amorphous ternary oxide containing indium and gallium in a mole ratio of 3 to 1, In atom (bonded to 6 O; 3.85 Å from the defect) at an O vacancy holding one H (charge -1; as H on metal; the missing O was bonded to 3 In and 1 Ga; nearest metals In at 1.9 Å, In at 2.0 Å, Ga at 2.1 Å, In at 2.7 Å and Ga at 3.7 Å) | LAK on r2SCAN geometries (remark: such values missed their lab check, which had only other elements; a learned potential made the glass; it may ionize in a larger cell; metals trap two of the electrons, and in HSE06 such forms are almost never as stable as charge +1; the sign means little, as η is near 1) | C_Q(¹¹⁵In): 112 MHz
amorphous In-Zn oxide (In:Zn = 2:1), In atom (bonded to 6 O; 3.79 Å from the defect) at an O vacancy holding one H (charge -1; as H on metal; the missing O was bonded to 3 In; nearest metals In at 1.8 Å, In at 2.1 Å, In at 2.7 Å, In at 3.5 Å and In at 3.6 Å) | r2SCAN meta-GGA (remark: such values missed their lab check, which had only other elements; a learned potential made the glass; it may ionize in a larger cell; metals trap two of the electrons, and in HSE06 such forms are almost never as stable as charge +1) | C_Q(¹¹⁵In): -126 MHz | EFG asymmetry parameter η: 0.58
amorphous In-Ga-Zn oxide (In:Ga:Zn = 2:1:3), In atom (bonded to 6 O; 3.65 Å from the defect) at an O vacancy holding one H (charge +1; as H on metal; the missing O was bonded to 2 In and 1 Ga; nearest metals In at 2.1 Å, In at 2.3 Å, Ga at 2.7 Å, Zn at 3.0 Å and Ga at 3.2 Å) | r2SCAN meta-GGA (remark: such values missed their lab check, which had only other elements; a learned potential made the glass; includes a lasting rearrangement of the glass) | C_Q(¹¹⁵In): 149 MHz | EFG asymmetry parameter η: 0.66
amorphous In-Ga oxide (In:Ga = 1:5), In atom (bonded to 6 O; 3.76 Å from the defect) at an O vacancy holding one H (charge +1; as H on metal; the missing O was bonded to 3 Ga; nearest metals Ga at 1.9 Å, Ga at 2.1 Å, Ga at 2.4 Å, Ga at 3.4 Å and Ga at 3.6 Å) | r2SCAN meta-GGA (remark: such values missed their lab check, which had only other elements; a learned potential made the glass; includes a lasting rearrangement of the glass) | C_Q(¹¹⁵In): -133 MHz | EFG asymmetry parameter η: 0.18